Crystal & Case & Method & q$_{Bader}$(Sr) [e] & Local magnetic moment on the Sr atom from Hirshfeld partitioning [μB] & net magnetic moment (spin) [μB] & r$_{min}$(Sr–Se) [angstrom] & r$_{min}$(Sr–In) [angstrom] \\
\hline
isolated Sr atom on defective free-standing ML InSe (one V_Se, upper face) & where it lands from above & r²SCAN+rVV10 & 1.48 & 0.00 & 0.0 & 2.97 & 3.31 \\